r²SCAN predicts that MoCr<sub>2</sub>Ge in Ama2 has a V/N of 14 Å^3/atom.
r²SCAN predicts that Y<sub>6</sub>Zn<sub>23</sub>C in Fm-3m has a V/N of 16 Å^3/atom.
r²SCAN+rVV10 gives Ba12Pd5Pt in C2/m a V/N of 45 Å^3/atom.
r²SCAN gives NbRhGa in P6<sub>3</sub>/mmc a V/N of 15 Å^3/atom.
r²SCAN predicts that CoPd3Zn4 in P4/mmm has a V/N of 14 Å^3/atom.
r²SCAN gives Ba3Pd2Zn4 in C2/m a V/N of 27 Å^3/atom.
r²SCAN gives SrMg2Ag4 in I4/mmm a V/N of 21 Å^3/atom.
r²SCAN+rVV10 predicts that PdAu2Te6 in P-31m has a V/N of 25 Å^3/atom.